PBEsol on r²SCAN+rVV10 geometries predicts that a free-standing slab model of the anatase (I41/amd) TiO₂ (110) surface containing 12 cation layers (with 1 H2O taken up on each face per 25 Å² cell) (remark: the same calculation in r2SCAN+rVV10 missed its lab check) has a surface energy γ (mean of both faces, relative to the crystal and free H2O at 0 K) of 0.3 J/m2 and an E_ads per H₂O on the clean slab (negative if exothermic) of -1.447 eV.
ωB97M-V//ωB97X-D3(BJ) gives gaseous GaH3(thf) (name: trihydrido(tetrahydrofuran)gallium) (remark: not checked against measurements; the ion is at best metastable) an anion VDE (anion is a weakly bound complex of fragments) of 1.18 eV.